* SrNi<sub>2</sub>P<sub>2</sub> (I4/mmm, #139): r2SCAN meta-GGA averaged Sr self-IFC 69 N/m, averaged Ni self-IFC 121 N/m, averaged P self-IFC 149 N/m